Q: What does HSE06 give for Cu2LiNa3As2 in Pm (remark: doubtful: it includes the strain energy of another functional's geometry)?
A: The E_mix (ref. Na2CuAs and Li2CuAs, both Cmcm) is 22.41 meV/atom.